{"compound": "rhombohedral Ca3Ag2Al7 intermetallic", "space_group": "R-3m, rhombohedral", "method": "DFT-r2SCAN", "ρ [g cm⁻³]": 3.60, "signed distance to the hull of all other phases (positive above) [meV atom⁻¹]": -6, "cohesion energy [eV atom⁻¹]": 3.43, "density of states at the Fermi level [per eV per atom]": 0.38}
{"compound": "double perovskite NaLa2IrO6", "method": "DFT-r2SCAN", "ρ [g cm⁻³]": 7.31, "signed distance to the hull of all other phases (positive above) [meV atom⁻¹]": -24, "cohesion energy [eV atom⁻¹]": 5.82}
{"compound": "A15 Mo3Pt", "space_group": "Pm-3n, cubic", "method": "DFT-r2SCAN", "ρ [g cm⁻³]": 12.95, "signed distance to the hull of all other phases (positive above) [meV atom⁻¹]": 70, "cohesion energy [eV atom⁻¹]": 5.75, "density of states at the Fermi level [per eV per atom]": 0.94}
{"compound": "trigonal strontium magnesium phosphide (SrMg2P2)", "space_group": "P-3m1, trigonal", "method": "DFT-r2SCAN", "ρ [g cm⁻³]": 2.83, "signed distance to the hull of all other phases (positive above) [meV atom⁻¹]": -126, "cohesion energy [eV atom⁻¹]": 3.55}
{"compound": "Chevrel-phase Mo3Te4", "method": "r²SCAN+rVV10", "ρ [g cm⁻³]": 7.40, "signed distance to the hull of all other phases (positive above) [meV atom⁻¹]": -29, "cohesion energy [eV atom⁻¹]": 4.29, "density of states at the Fermi level [per eV per atom]": 0.37}
{"compound": "tetragonal Cr17Cu18Al18 intermetallic", "space_group": "P4mm, tetragonal", "system": "no spin", "method": "DFT-r2SCAN", "ρ [g cm⁻³]": 6.32, "cohesion energy [eV atom⁻¹]": 3.73, "density of states at the Fermi level [per eV per atom]": 0.381}
{"compound": "V6O11", "space_group": "P-1", "method": "DFT-r2SCAN", "ρ [g cm⁻³]": 4.72, "signed distance to the hull of all other phases (positive above) [meV atom⁻¹]": 0, "cohesion energy [eV atom⁻¹]": 6.15, "density of states at the Fermi level [per eV per atom]": 0.27}
{"compound": "MoSi2-type Ti2Pd", "space_group": "I4/mmm, tetragonal", "method": "DFT-r2SCAN", "ρ [g cm⁻³]": 7.02, "signed distance to the hull of all other phases (positive above) [meV atom⁻¹]": -30, "cohesion energy [eV atom⁻¹]": 4.93, "density of states at the Fermi level [per eV per atom]": 0.58}
{"compound": "orthorhombic Pt3Cu intermetallic", "space_group": "Cmmm, orthorhombic", "method": "MS2", "ρ [g cm⁻³]": 19.06, "density of states at the Fermi level [per eV per atom]": 0.73}
{"compound": "rhombohedral sodium chromium selenide (NaCrSe2)", "space_group": "R-3m, rhombohedral", "method": "r²SCAN+rVV10", "ρ [g cm⁻³]": 4.74, "signed distance to the hull of all other phases (positive above) [meV atom⁻¹]": -100, "cohesion energy [eV atom⁻¹]": 3.67}
{"compound": "tetragonal BaZn3Sn intermetallic", "space_group": "I4mm, tetragonal", "method": "DFT-r2SCAN", "ρ [g cm⁻³]": 6.34, "signed distance to the hull of all other phases (positive above) [meV atom⁻¹]": 78, "cohesion energy [eV atom⁻¹]": 2.30, "density of states at the Fermi level [per eV per atom]": 0.38}
{"compound": "monoclinic bismuth scandium telluride (BiScTe3)", "space_group": "P21/m, monoclinic", "method": "r²SCAN+rVV10", "ρ [g cm⁻³]": 6.33, "signed distance to the hull of all other phases (positive above) [meV atom⁻¹]": 26, "cohesion energy [eV atom⁻¹]": 3.68}
{"compound": "orthorhombic tantalum nickel telluride (TaNiTe2)", "space_group": "Pmna, orthorhombic", "method": "r²SCAN+rVV10", "ρ [g cm⁻³]": 9.07, "signed distance to the hull of all other phases (positive above) [meV atom⁻¹]": -4, "cohesion energy [eV atom⁻¹]": 4.98, "density of states at the Fermi level [per eV per atom]": 0.41}
{"compound": "orthorhombic Zr4MoZn3 intermetallic", "space_group": "Cmmm, orthorhombic", "method": "DFT-r2SCAN", "ρ [g cm⁻³]": 7.37, "signed distance to the hull of all other phases (positive above) [meV atom⁻¹]": -1, "cohesion energy [eV atom⁻¹]": 4.37, "density of states at the Fermi level [per eV per atom]": 0.77}
{"compound": "tetragonal tantalum arsenide (TaAs)", "space_group": "I41md, tetragonal", "method": "DFT-r2SCAN", "ρ [g cm⁻³]": 12.26, "signed distance to the hull of all other phases (positive above) [meV atom⁻¹]": -53, "cohesion energy [eV atom⁻¹]": 6.01, "density of states at the Fermi level [per eV per atom]": 0.04}
{"compound": "monoclinic Sc8RuCu2 intermetallic", "space_group": "C2/m, monoclinic", "method": "DFT-r2SCAN", "ρ [g cm⁻³]": 4.39, "signed distance to the hull of all other phases (positive above) [meV atom⁻¹]": -10, "cohesion energy [eV atom⁻¹]": 4.47, "density of states at the Fermi level [per eV per atom]": 0.43}
{"compound": "ErCuS2", "space_group": "Pnma", "method": "r²SCAN+rVV10", "ρ [g cm⁻³]": 6.15, "signed distance to the hull of all other phases (positive above) [meV atom⁻¹]": -12, "experimental value": "ErCuS2 (orthorhombic ErCuS2 type, P212121): density = 6 g/cm³ (X-ray density)"}
{"compound": "zinc-blende AlP", "space_group": "F-43m", "method": "DFT-r2SCAN", "ρ [g cm⁻³]": 2.35, "signed distance to the hull of all other phases (positive above) [meV atom⁻¹]": -598, "experimental value": "density = 2.4 g/cm³ (cubic, 300 K)"}
{"compound": "CaO3", "space_group": "Aea2", "method": "DFT-r2SCAN", "ρ [g cm⁻³]": 3.03, "signed distance to the hull of all other phases (positive above) [meV atom⁻¹]": 90, "cohesion energy [eV atom⁻¹]": 4.17}
{"compound": "orthorhombic barium palladium arsenide (BaPd5As3)", "space_group": "Cmcm, orthorhombic", "method": "DFT-r2SCAN", "ρ [g cm⁻³]": 8.69, "signed distance to the hull of all other phases (positive above) [meV atom⁻¹]": -38, "cohesion energy [eV atom⁻¹]": 4.14, "density of states at the Fermi level [per eV per atom]": 0.39}
{"compound": "Ba2Ag5Sn3", "space_group": "P4mm", "method": "r²SCAN+rVV10", "ρ [g cm⁻³]": 7.42, "signed distance to the hull of all other phases (positive above) [meV atom⁻¹]": 45, "cohesion energy [eV atom⁻¹]": 3.43, "density of states at the Fermi level [per eV per atom]": 0.26}
{"compound": "orthorhombic strontium aluminum antimonide (Sr3AlSb3)", "space_group": "Cmce, orthorhombic", "method": "DFT-r2SCAN", "ρ [g cm⁻³]": 4.50, "signed distance to the hull of all other phases (positive above) [meV atom⁻¹]": -31, "cohesion energy [eV atom⁻¹]": 3.46, "experimental value": "density = 4.58 g/cm³ (orthorhombic, calculated from the unit cell, X-ray diffraction)"}
{"compound": "orthorhombic Nb3Be3Ga2 intermetallic", "space_group": "Cmcm, orthorhombic", "method": "DFT-r2SCAN", "ρ [g cm⁻³]": 6.89, "signed distance to the hull of all other phases (positive above) [meV atom⁻¹]": 18, "cohesion energy [eV atom⁻¹]": 4.91, "density of states at the Fermi level [per eV per atom]": 0.28}
{"compound": "trigonal hafnium nitride (Hf6N)", "space_group": "P-31c, trigonal", "method": "DFT-r2SCAN", "ρ [g cm⁻³]": 13.15, "signed distance to the hull of all other phases (positive above) [meV atom⁻¹]": -11, "cohesion energy [eV atom⁻¹]": 6.75, "density of states at the Fermi level [per eV per atom]": 0.65}
{"compound": "RuO4", "space_group": "P-43n", "method": "r²SCAN+rVV10", "ρ [g cm⁻³]": 3.82, "signed distance to the hull of all other phases (positive above) [meV atom⁻¹]": 88, "cohesion energy [eV atom⁻¹]": 4.30, "experimental value": "RuO4 (monoclinic, C2/c): density = 3.29 g/cm³ (298 K)"}
{"compound": "tetragonal Nb2In intermetallic", "space_group": "I4/mmm, tetragonal", "method": "DFT-r2SCAN", "ρ [g cm⁻³]": 8.59, "signed distance to the hull of all other phases (positive above) [meV atom⁻¹]": 43, "cohesion energy [eV atom⁻¹]": 5.14, "density of states at the Fermi level [per eV per atom]": 0.68}
{"compound": "monoclinic calcium titanium oxide (CaTi5O11)", "space_group": "P21/c, monoclinic", "method": "DFT-r2SCAN", "ρ [g cm⁻³]": 3.84, "signed distance to the hull of all other phases (positive above) [meV atom⁻¹]": 33, "cohesion energy [eV atom⁻¹]": 6.67}
{"compound": "tetragonal CeCuAsH", "space_group": "P4/nmm, tetragonal", "method": "DFT-r2SCAN", "ρ [g cm⁻³]": 7.26, "cohesion energy [eV atom⁻¹]": 4.14, "density of states at the Fermi level [per eV per atom]": 0.08}
{"compound": "monoclinic Cu2B2SeS3", "space_group": "C2, monoclinic", "method": "DFT-r2SCAN", "ρ [g cm⁻³]": 4.57, "signed distance to the hull of all other phases (positive above) [meV atom⁻¹]": 21, "cohesion energy [eV atom⁻¹]": 4.31}
{"compound": "cubic Rh7In intermetallic", "space_group": "Fm-3m, cubic", "method": "DFT-r2SCAN", "ρ [g cm⁻³]": 12.08, "signed distance to the hull of all other phases (positive above) [meV atom⁻¹]": 30, "cohesion energy [eV atom⁻¹]": 5.16, "density of states at the Fermi level [per eV per atom]": 0.92}
{"compound": "VIr2Al8", "space_group": "Immm", "method": "DFT-r2SCAN", "ρ [g cm⁻³]": 6.60, "signed distance to the hull of all other phases (positive above) [meV atom⁻¹]": 10, "cohesion energy [eV atom⁻¹]": 4.97, "density of states at the Fermi level [per eV per atom]": 0.14}
{"compound": "tetragonal Zn4MnTe4Se", "space_group": "I-4, tetragonal", "method": "r²SCAN+rVV10", "ρ [g cm⁻³]": 5.48, "signed distance to the hull of all other phases (positive above) [meV atom⁻¹]": 38, "cohesion energy [eV atom⁻¹]": 2.87}